DFT results

clean α-Al2O3(0001), surface Al atom (bonded to 3 O, and to F of the adsorbate; 0.3 Å above the adsorbate-free surface's top heavy atom; one of 2 alike) beside the adsorbed product of the step MoF6 → MoF5* + F*, at a coverage of 0.73/nm²
functional: r²SCAN ΔSCF on r²SCAN+rVV10 geometries
remark: its lab check passed, but had no case like this; the product may have lower forms
core-level Al 2p3/2 binding-energy shift (relative to the substrate's own line): 0.43 eV
initial-state part of the Al 2p3/2 shift (relative to the substrate's own line): 0.03 eV
final-state (screening) part of the Al 2p3/2 shift (relative to the substrate's own line): 0.40 eV

clean (110)-oriented NiAl surface, Al atom (bonded to O and 2 C, and to Ni of the surface) of intact adsorbed AlMe2(OiPr), at a coverage of 1.08/nm²
functional: r²SCAN ΔSCF on r²SCAN+rVV10 geometries
remark: its lab check passed, but had no case like this
core-level Al 2p3/2 binding-energy shift (relative to the substrate's own line): 0.01 eV
initial-state part of the Al 2p3/2 shift (relative to the substrate's own line): -0.71 eV
final-state (screening) part of the Al 2p3/2 shift (relative to the substrate's own line): 0.72 eV